Computed values

Calculations on Pd2Si in P-62m (0.2 at.% excess Pd) with r²SCAN + transition-state theory with r²SCAN vibrations (remark: this method missed its lab check on diffusion in compounds; the crystal distorts easily, so it may depend on the cell; a lower path may exist) yield an activation energy for net-transport (non-tracer) diffusion of Pd in the basal plane at 300 °C of 0.44 eV and a basal-plane activation volume ΔV* of the net-transport diffusion coefficient of Pd (not the tracer coefficient) of 0.11 atomic volumes.